Within r²SCAN, Ga1 S15 Se3 Ta1 W8 (P-3m1) is found to have a cell volume per atom of 22 A^3/atom.

Within r²SCAN, the (103) facet of Ge8 Ni8 Y3 (P4/mmm) (no spin) is found to have a specific surface energy of 1.3 J/m2.